Computed values

Ca2RbCsAs2 (space group P4mm) was studied in GGA-PBEsol, where its θD from elastic constants equals 179.3 K.
Within HSE, MgZnCd2TeSe3 (space group Cm) (remark: doubtful: it includes the strain energy of another functional's geometry) is found to have a formation energy referenced to the Cm phases of MgZnCd2Te4 and MgZnCd2Se4 of 29.42 meV per atom.
PtZrBa2O6 (space group Fm-3m) was studied in PET-OMat-S (machine-learned potential), where its volume equals 14.2 Å³ per atom.
In2Ga5P3Sb4 (space group R3m) was studied in r²SCAN, where its ΔHf equals -0.28 eV/atom.
Within HISS, FrAgF5 (space group C2/m) (+1% biaxial strain in the (010) plane) is found to have a DOS near EF (about ±0.2 eV) of 0.057 states/eV per atom.
Within HISS, Ru2YSi2 (space group Fmmm) is found to have a theoretical energy gap of 0.00 eV.
ZnHgCd2S4 (space group R3m) was studied in GGA-PBEsol, where its min. optical phonon freq. at Γ (imag. as negative) equals 26.41 1/cm.
Zn4Cd2S3Se3 (space group P3m1) (+1% biaxial strain in the (10-10) plane) was studied in GGA-PBEsol, where its elastic strain energy equals 1.511 meV per atom and its direction-averaged in-plane stress σip (positive for tension) equals 1.070 GPa.
Within GGA-PBEsol, Zn2CdMgTe2S2 (space group P2) is found to have an incompressibility of 53 GPa.
NiMo3Ta2 (space group R-3m) (on the lattice of Ta2V3Ni) was studied in mBEEF, where its DOS near EF (about ±0.2 eV) equals 1.036 states/eV per atom.
Zn4YSr (space group Immm) was studied in HISS, where its volume equals 22.7 Å³ per atom.
Ga2AlP2As (space group Imm2) was studied in GGA-PBEsol, where its volume equals 21.0 Å³ per atom.
Within PBEsol+DMFT, Ru2TaMg (space group P4/mmm) is found to have a largest local d moment surviving at long times in the paramagnet of 0.059 Bohr magnetons, a maximum short-time (τ = 0) d-shell moment of 1.422 Bohr magnetons and a quasiparticle mass enhancement 1/Z of 1.100.
Within r²SCAN, W2BiCuO8 (space group P1) is found to have a min. optical phonon freq. at Γ (imag. as negative) of 41.80 1/cm.
tungsten digermanide (space group P6_222) (on the lattice of CrGe2) was studied in CHGNet 0.3.0 (machine-learned potential), where its min. optical phonon freq. at Γ (imag. as negative) equals 36.96 1/cm.
Within RPA@r2SCAN, HfGe (space group P63/mmc) (started as NiAs type) is found to have an energy per atom referenced to the Fm-3m structure of 70.73 meV per atom.